DFT results

HSE06@PBE gives AlB2N3 (P6_3mc, #186) ((0001) in-plane biaxial strain of +0.5%) a calculated band-gap energy of 5.23 eV. PBE predicts that SnZnO3 (R32, #155) ((0001) in-plane biaxial strain of +1.2%) has a calculated band-gap energy of 0.91 eV. In experiments on SnZnO3 (phase not stated), the band gap is 3.5 eV (1e+20 carriers per cm³).